Ga2LaRh (P2_1/m, No. 11) by r²SCAN => per-atom electron population of the occupied La(5d) states 2.1, normalized first moment of the occupied La 5d projected density of states about EF -2.86 eV, per-atom electron population of the occupied La(4f) states 0.2, normalized first moment of the occupied La 4f projected density of states about EF -1.85 eV, per-atom electron population of the occupied Rh(4d) states 8.3, normalized first moment of the occupied Rh 4d projected density of states about EF -2.77 eV
Cu4GaP10 (R3m, No. 160) by r²SCAN => per-atom electron population of the occupied P(3p) states 3.5, normalized first moment of the occupied P 3p projected density of states about EF -4.24 eV
FeGaSc (Imma, No. 74) by r²SCAN => per-atom electron population of the occupied Ga(4p) states 2.7, normalized first moment of the occupied Ga 4p projected density of states about EF -3.13 eV
Mg2N3Pu (Pnma, No. 62) by r²SCAN => per-atom electron population of the occupied Pu(6d) states 1.9, centre of gravity of the occupied Pu 6d states with respect to the top of the valence band -3.95 eV, per-atom electron population of the occupied Pu(5f) states 5.1, centre of gravity of the occupied Pu 5f states with respect to the top of the valence band -1.34 eV, per-atom electron population of the occupied N(2p) states 4.2, centre of gravity of the occupied N 2p states with respect to the top of the valence band -2.92 eV
CoLa2MgSb (P4/mmm, No. 123) by r2SCAN+rVV10 => per-atom electron population of the occupied Sb(5s) states 1.6, normalized first moment of the occupied Sb 5s projected density of states about EF -8.93 eV, per-atom electron population of the occupied Sb(5p) states 4.0, normalized first moment of the occupied Sb 5p projected density of states about EF -2.12 eV
Au2GaInY (P4/nmm, No. 129) by r²SCAN => per-atom electron population of the occupied In(5p) states 2.4, normalized first moment of the occupied In 5p projected density of states about EF -3.39 eV, per-atom electron population of the occupied Ga(4s) states 1.3, normalized first moment of the occupied Ga 4s projected density of states about EF -7.04 eV, per-atom electron population of the occupied Ga(4p) states 2.6, normalized first moment of the occupied Ga 4p projected density of states about EF -3.30 eV
RhS4Sb (C2/m, No. 12) by r2SCAN+rVV10 => per-atom electron population of the occupied Rh(4d) states 7.8, centre of gravity of the occupied Rh 4d states with respect to the top of the valence band -2.48 eV, per-atom electron population of the occupied Sb(5s) states 1.5, centre of gravity of the occupied Sb 5s states with respect to the top of the valence band -10.02 eV, per-atom electron population of the occupied Sb(5p) states 2.4, per-atom electron population of the occupied S(3p) states 4.4
S8Ta4W (P6_3/mmc, No. 194) by r²SCAN => per-atom electron population of the occupied W(5d) states 4.8, normalized first moment of the occupied W 5d projected density of states about EF -3.69 eV, per-atom electron population of the occupied Ta(5d) states 4.0, per-atom electron population of the occupied S(3p) states 4.4, normalized first moment of the occupied S 3p projected density of states about EF -4.53 eV
Al11CoMg17 (Cm, No. 8) by r²SCAN => per-atom electron population of the occupied Co(3d) states 8.2, normalized first moment of the occupied Co 3d projected density of states about EF -1.48 eV, per-atom electron population of the occupied Al(3p) states 3.1, normalized first moment of the occupied Al 3p projected density of states about EF -3.17 eV
Cu(HSeO3)2·2H2O (P2_1/c, No. 14) by r2SCAN+U+rVV10 => per-atom electron population of the occupied Cu(3d) states 9.2, centre of gravity of the occupied Cu 3d states with respect to the top of the valence band -3.13 eV, per-atom electron population of the occupied H(1s) states 0.4, centre of gravity of the occupied H 1s states with respect to the top of the valence band -7.31 eV, per-atom electron population of the occupied Se(4p) states 2.1, centre of gravity of the occupied Se 4p states with respect to the top of the valence band -5.17 eV
Cu2PdSn (Pmmn, No. 59) by r²SCAN => per-atom electron population of the occupied Sn(5p) states 3.1, normalized first moment of the occupied Sn 5p projected density of states about EF -4.08 eV
SnTe8Ti4 (R-3m, No. 166) by r2SCAN+rVV10 => per-atom electron population of the occupied Ti(3d) states 2.8, normalized first moment of the occupied Ti 3d projected density of states about EF -2.27 eV, per-atom electron population of the occupied Sn(5s) states 1.8, normalized first moment of the occupied Sn 5s projected density of states about EF -6.76 eV, per-atom electron population of the occupied Sn(5p) states 1.9, per-atom electron population of the occupied Te(5s) states 1.8
HfFeRuSi (F-43m) by r²SCAN => per-atom electron population of the occupied Si(3p) states 2.8, centre of gravity of the occupied Si 3p states with respect to the top of the valence band -4.45 eV
C18H14CuN8 (P-1) by r2SCAN+rVV10 => per-atom electron population of the occupied H(1s) states 0.7, centre of gravity of the occupied H 1s states with respect to the top of the valence band -5.86 eV
BiTeS (C2/m) by r2SCAN+rVV10 => per-atom electron population of the occupied Bi(6s) states 1.9, normalized first moment of the occupied Bi 6s projected density of states about EF -10.75 eV, per-atom electron population of the occupied Bi(6p) states 2.3, per-atom electron population of the occupied Te(5s) states 1.9, normalized first moment of the occupied Te 5s projected density of states about EF -11.09 eV, per-atom electron population of the occupied Te(5p) states 4.2
In2LaPt (Cmcm, No. 63) by r²SCAN => per-atom electron population of the occupied La(5d) states 2.0, normalized first moment of the occupied La 5d projected density of states about EF -2.33 eV, per-atom electron population of the occupied La(4f) states 0.2, normalized first moment of the occupied La 4f projected density of states about EF -1.67 eV, per-atom electron population of the occupied Pt(5d) states 9.0, normalized first moment of the occupied Pt 5d projected density of states about EF -3.28 eV
PdPt2Zn (P21/m) by r²SCAN => per-atom electron population of the occupied Pd(4d) states 9.4, normalized first moment of the occupied Pd 4d projected density of states about EF -2.79 eV, per-atom electron population of the occupied Pt(5d) states 9.1, normalized first moment of the occupied Pt 5d projected density of states about EF -3.04 eV, per-atom electron population of the occupied Zn(3d) states 10, normalized first moment of the occupied Zn 3d projected density of states about EF -7.06 eV
Ru5ScSi2Zr2 (P4/mbm, No. 127) by r²SCAN => per-atom electron population of the occupied Sc(3d) states 1.8, normalized first moment of the occupied Sc 3d projected density of states about EF -1.77 eV, per-atom electron population of the occupied Zr(4d) states 2.8, normalized first moment of the occupied Zr 4d projected density of states about EF -2.28 eV, per-atom electron population of the occupied Ru(4d) states 7.5, normalized first moment of the occupied Ru 4d projected density of states about EF -2.38 eV
HfNbGa2 (Amm2) by r²SCAN => per-atom electron population of the occupied Ga(4p) states 2.3, normalized first moment of the occupied Ga 4p projected density of states about EF -2.97 eV
Cu8Ga2Si (C2/m) by r²SCAN => per-atom electron population of the occupied Cu(3d) states 9.7, normalized first moment of the occupied Cu 3d projected density of states about EF -3.58 eV, per-atom electron population of the occupied Ga(4s) states 1.3, normalized first moment of the occupied Ga 4s projected density of states about EF -7.34 eV, per-atom electron population of the occupied Ga(4p) states 2.8, normalized first moment of the occupied Ga 4p projected density of states about EF -4.33 eV
C4Ta2Ti3 (C2/m, No. 12) by r²SCAN => per-atom electron population of the occupied Ti(3d) states 2.8, normalized first moment of the occupied Ti 3d projected density of states about EF -3.12 eV, per-atom electron population of the occupied Ta(5d) states 3.8, per-atom electron population of the occupied C(2p) states 3.3, normalized first moment of the occupied C 2p projected density of states about EF -3.93 eV
BiF5Hg (C2/c, No. 15) by r²SCAN => per-atom electron population of the occupied F(2p) states 5.7, centre of gravity of the occupied F 2p states with respect to the top of the valence band -2.46 eV
4H-Se2Sn by r2SCAN+rVV10 => per-atom electron population of the occupied Sn(5s) states 1.3, centre of gravity of the occupied Sn 5s states with respect to the top of the valence band -7.38 eV, per-atom electron population of the occupied Sn(5p) states 2.1, per-atom electron population of the occupied Se(4p) states 4.4, centre of gravity of the occupied Se 4p states with respect to the top of the valence band -1.96 eV
Ba4GaSn (P-1, No. 2) by r²SCAN => per-atom electron population of the occupied Sn(5s) states 1.7, normalized first moment of the occupied Sn 5s projected density of states about EF -6.51 eV, per-atom electron population of the occupied Sn(5p) states 4.3, normalized first moment of the occupied Sn 5p projected density of states about EF -1.14 eV
Sc4C2S (Cmcm) by r²SCAN => per-atom electron population of the occupied Sc(3d) states 1.8, normalized first moment of the occupied Sc 3d projected density of states about EF -2.63 eV, per-atom electron population of the occupied C(2p) states 3.5, normalized first moment of the occupied C 2p projected density of states about EF -2.38 eV, per-atom electron population of the occupied S(3p) states 4.8, normalized first moment of the occupied S 3p projected density of states about EF -5.35 eV
Ag2La2Sn (Immm, No. 71) by r²SCAN => per-atom electron population of the occupied La(5d) states 2.2, normalized first moment of the occupied La 5d projected density of states about EF -1.88 eV, per-atom electron population of the occupied La(4f) states 0.1, normalized first moment of the occupied La 4f projected density of states about EF -1.65 eV, per-atom electron population of the occupied Ag(4d) states 9.7, normalized first moment of the occupied Ag 4d projected density of states about EF -5.39 eV
PRuSc (P-62m, No. 189) by r²SCAN => per-atom electron population of the occupied Sc(3d) states 1.9, normalized first moment of the occupied Sc 3d projected density of states about EF -2.98 eV, per-atom electron population of the occupied Ru(4d) states 7.4, normalized first moment of the occupied Ru 4d projected density of states about EF -2.82 eV, per-atom electron population of the occupied P(3p) states 3.7, normalized first moment of the occupied P 3p projected density of states about EF -4.74 eV
Ni2RuSc4 (R-3m, No. 166) by r²SCAN => per-atom electron population of the occupied Sc(3d) states 1.9, normalized first moment of the occupied Sc 3d projected density of states about EF -1.80 eV, per-atom electron population of the occupied Ni(3d) states 8.9, normalized first moment of the occupied Ni 3d projected density of states about EF -2.10 eV, per-atom electron population of the occupied Ru(4d) states 7.6, normalized first moment of the occupied Ru 4d projected density of states about EF -2.11 eV
TcH3C2O2Cl2 (P-1, No. 2) by r2SCAN+rVV10 => per-atom electron population of the occupied O(2p) states 4.6, centre of gravity of the occupied O 2p states with respect to the top of the valence band -4.66 eV, per-atom electron population of the occupied Cl(3p) states 5.4, centre of gravity of the occupied Cl 3p states with respect to the top of the valence band -2.26 eV
Cu2Ge3O8 (C2/m) by r2SCAN+U => per-atom electron population of the occupied Cu(3d) states 9.2, centre of gravity of the occupied Cu 3d states with respect to the top of the valence band -3.18 eV, per-atom electron population of the occupied Ge(4s) states 0.6, centre of gravity of the occupied Ge 4s states with respect to the top of the valence band -7.84 eV, per-atom electron population of the occupied Ge(4p) states 0.9, centre of gravity of the occupied Ge 4p states with respect to the top of the valence band -4.79 eV
Ag2RhSe6V2 (P-1, No. 2) by r²SCAN => per-atom electron population of the occupied Se(4p) states 4.5, centre of gravity of the occupied Se 4p states with respect to the top of the valence band -3.13 eV
C32H20Cu2Mo4N4O17 (P-1, No. 2) by r2SCAN+rVV10 => per-atom electron population of the occupied Mo(4d) states 3.4, centre of gravity of the occupied Mo 4d states with respect to the top of the valence band -4.49 eV, per-atom electron population of the occupied C(2p) states 2.7, centre of gravity of the occupied C 2p states with respect to the top of the valence band -5.16 eV, per-atom electron population of the occupied O(2p) states 4.7, centre of gravity of the occupied O 2p states with respect to the top of the valence band -2.98 eV